Computed values

Within LAK on r2SCAN geometries, an O atom (bonded to 2 Ga and 1 Zn; 3.85 Å from the defect) at interstitial H (charge -1; as a hydroxyl; nearest metals Ga at 2.5 Å, Zn at 2.7 Å, In at 2.7 Å, Ga at 3.0 Å and In at 3.0 Å) in amorphous In-Ga-Zn oxide (In:Ga:Zn = 1:4:1) (remark: such values missed their lab check; a learned potential made the glass; it may ionize in a larger cell; metals trap two of the electrons, and in HSE06 such forms are almost never as stable as charge +1; includes a lasting rearrangement of the glass) is found to have a ¹⁷O quadrupole coupling C_Q (eQV_zz/h) of 4.70 MHz.
Within HSE06 on r2SCAN geometries, an O atom (bonded to 1 In, 1 Ga and 2 Zn; 2.51 Å from the defect) at an O vacancy (charge +2; the missing O was bonded to 1 In, 1 Ga and 2 Zn; nearest metals Zn at 1.9 Å, Zn at 2.2 Å, Ga at 2.4 Å, In at 2.6 Å and Zn at 3.1 Å) in amorphous In-Ga-Zn-O (In:Ga:Zn = 5:1:6) (remark: such values missed their lab check; a learned potential made the glass; the sign means little, as η is near 1) is found to have a ¹⁷O quadrupole coupling C_Q (eQV_zz/h) of -3.70 MHz.
An O atom (bonded to 4 Zn at 1.93 to 2.10 Å) in amorphous Ga-Zn oxide (Ga:Zn = 1:5) (defect-free, quenched sample 3) was studied in HSE06 on r2SCAN geometries (remark: such values missed their lab check; a learned potential made the glass), where its ¹⁷O quadrupole coupling C_Q (eQV_zz/h) equals -2.33 MHz.
An O atom (bonded to 2 In and 2 Ga; 3.03 Å from the defect) at interstitial H (charge +1; as a hydroxyl; nearest metals Ga at 2.4 Å, Ga at 2.7 Å, Ga at 2.7 Å, Ga at 3.4 Å and In at 3.5 Å) in amorphous In-Ga-Zn oxide (In:Ga:Zn = 2:3:1) was studied in r2SCAN (remark: such values missed their lab check; a learned potential made the glass), where its ¹⁷O quadrupole coupling C_Q (eQV_zz/h) equals -3.80 MHz and its quadrupolar asymmetry equals 0.84.
An O atom (bonded to 3 In and 1 Ga; 3.21 Å from the defect) at interstitial H (charge -1; as H on metal; nearest metals In at 1.8 Å, Zn at 2.5 Å, Ga at 2.9 Å, In at 3.1 Å and Ga at 3.1 Å) in a-InGaZnO4 cooled at a rate of 3 × 10¹² K/s was studied in LAK on r2SCAN geometries (remark: such values missed their lab check; a learned potential made the glass; usually not the lowest form at this charge; includes a lasting rearrangement of the glass), where its ¹⁷O quadrupole coupling C_Q (eQV_zz/h) equals 2.16 MHz.
An O atom (bonded to 3 Ga; 3.36 Å from the defect) at interstitial H (charge -1; as a hydroxyl; nearest metals Ga at 2.4 Å, Ga at 2.5 Å, Ga at 2.6 Å, Ga at 2.6 Å and Ga at 2.9 Å) in amorphous form of Ga2O3 was studied in r2SCAN (remark: such values missed their lab check; a learned potential made the glass; metals trap two of the electrons; includes a lasting rearrangement of the glass), where its ¹⁷O quadrupole coupling C_Q (eQV_zz/h) equals 4.67 MHz and its quadrupolar asymmetry equals 0.59.
An O atom (bonded to 1 In, 1 Ga and 1 Zn; 3.22 Å from the defect) at an O vacancy (charge 0; the missing O was bonded to 1 In, 1 Ga and 1 Zn; nearest metals Ga at 1.7 Å, In at 1.8 Å, Zn at 1.9 Å, Ga at 3.7 Å and In at 4.0 Å) in amorphous In-Ga-Zn-O (In:Ga:Zn = 1:2:1) was studied in HSE06 on r2SCAN geometries (remark: such values missed their lab check; a learned potential made the glass), where its ¹⁷O quadrupole coupling C_Q (eQV_zz/h) equals 4.52 MHz.
Within LAK on r2SCAN geometries, an O atom (bonded to 1 In and 2 Ga; 2.51 Å from the defect) at an O vacancy (charge +2; the missing O was bonded to 1 In and 2 Ga; nearest metals Ga at 2.4 Å, Ga at 2.6 Å, In at 2.6 Å, In at 3.0 Å and Ga at 3.1 Å) in amorphous InGaO_x (In/Ga = 1/5) (remark: such values missed their lab check; a learned potential made the glass; includes a lasting rearrangement of the glass) is found to have a ¹⁷O quadrupole coupling C_Q (eQV_zz/h) of 5.09 MHz.
Within r2SCAN, an O atom (bonded to 1 Ga and 2 Zn at 1.80 to 1.91 Å) in amorphous GaZnO_x (Ga/Zn = 1/1) (no defects, quench #8) (remark: such values missed their lab check; a learned potential made the glass) is found to have a ¹⁷O quadrupole coupling C_Q (eQV_zz/h) of 5.04 MHz and a quadrupolar asymmetry of 0.10.
An O atom (bonded to 3 In and 1 Zn; 2.88 Å from the defect) at interstitial H (charge -1; as a hydroxyl; nearest metals In at 2.4 Å, Zn at 2.5 Å, In at 2.7 Å, In at 2.9 Å and In at 2.9 Å) in amorphous InZnO_x (In/Zn = 5/1) was studied in HSE06 on r2SCAN geometries (remark: such values missed their lab check; a learned potential made the glass; it may ionize in a larger cell; metals trap two of the electrons, and in HSE06 such forms are almost never as stable as charge +1), where its ¹⁷O quadrupole coupling C_Q (eQV_zz/h) equals -3.04 MHz.
An O atom (bonded to 2 Ga and 1 Zn; 3.82 Å from the defect) at an O vacancy holding one H (charge -1; as H on metal; the missing O was bonded to 3 Ga; nearest metals Ga at 1.7 Å, Ga at 1.8 Å, Ga at 2.2 Å, Zn at 2.9 Å and Ga at 3.1 Å) in amorphous GaZnO_x (Ga/Zn = 2/1) was studied in HSE06 on r2SCAN geometries (remark: such values missed their lab check; a learned potential made the glass; metals trap two of the electrons), where its ¹⁷O quadrupole coupling C_Q (eQV_zz/h) equals 5.45 MHz.
An O atom (bonded to 1 Ga and 3 Zn at 1.87 to 2.10 Å) in amorphous In-Ga-Zn-O (In:Ga:Zn = 1:1:4) (no defects, quench #5) was studied in HSE06 on r2SCAN geometries (remark: such values missed their lab check; a learned potential made the glass; the sign means little, as η is near 1), where its ¹⁷O quadrupole coupling C_Q (eQV_zz/h) equals -1.94 MHz.